Simulation summary

compound & case & method & remark & quadrupole interaction constant C_Q of the ⁷¹Ga nucleus [MHz] \\
\hline
amorphous InGaZnO4 of low density (5.53 g/cm³) & Ga atom (bonded to 5 O; 2.67 Å from the defect) at interstitial H (charge -1; as H on metal; nearest metals Zn at 1.7 Å, Zn at 1.9 Å, Zn at 2.1 Å, Ga at 2.7 Å and Zn at 2.7 Å) & HSE06 on r2SCAN geometries & such values missed their lab check; a learned potential made the glass; usually not the lowest form at this charge & -8.0 \\